formula  symmetry  case  method  remark  result
NbPt2Si3  Pmc21  substitutional Ge on the Si site (next to 1 Nb, 5 Pt and 2 Si), substitution level 1/12  PBEsol  -  a-axis lattice constant 3.563 Å; b 9.303 Å; c-axis lattice parameter 5.495 Å; average distance from the dopant site to its 8 nearest neighbors 2.650 Å; relative change in volume per atom 0.651 %
calcite calcium carbonate  -  substitutional Al on the C site, Al doping level: 16.7%  PBEsol  -  M_tot per cell 1 μB; max. atomic spin moment ms 0.088 μB
Mo5W  C2/m  (100) surface, 11.5 Å thin film  r2SCAN  -  E_vac − EF 4.05 eV
MnP-type platinum silicide  -  (001) surface, 8.9 Å thin film  LDA  -  DOS within ~0.2 eV of EF 0.433 states/eV per atom
AgLi  I41/amd  (001) surface, 9.1 Å thin film  revPBE  doubtful  DOS within ~0.2 eV of EF 0.264 states/eV per atom
AsW  P63mc  (10-10) surface, 7.9 Å thin film  PBE  -  E_surf -0.11 J/m^2
PtPdGeSi  P21/m  Bi substituting for Ge, 1 in 8  PET-MAD-S 1.6 (machine-learned potential)  -  substitutional energy 1.09 eV
Mg5O6Zn  Cmmm  -  PBEsol  -  V/N 9.4 Å³/atom